Simulation summary

Formula; Symmetry; Theory; low-frequency dielectric constant
AgScS₂; C2; r²SCAN; 19.0
K₂Pb₂O₃; I2₁3; r²SCAN; 9.7
Nb₂Pt₂GaAl; P4̄m2; HSE; 28.1
NbO₂(ClO₂); P2₁; r2SCAN+rVV10; 17.0